Calculations on a Bi substitutional on In (Bi_In) in InN with DFT-r2SCAN yield a distance from the Bi atom to its nearest neighbour, N (charge +2) of 2.15 Å and a displacement of the Bi atom from the lattice site (charge +2) of 0.01 Å.